r²SCAN+rVV10 gives a top Zn atom (originally bonded to 4 F and 1 O) carrying 1 C2H5 (the surface has 1 F fewer) on surface-fluorinated wurtzite ZnO(10-10), θ(F) = 11.9 nm⁻² (1.34 nm² cell) (remark: the surface is metastable, as it has a lower form) a Bader charge on Zn of 1.14 e, a summed ligand Bader charge of -0.31 e, a Δz(Zn), outward positive of 0.27 angstrom, a shortest Zn–surface bond length of 1.96 angstrom and a number of remaining Zn–surface bonds of 2.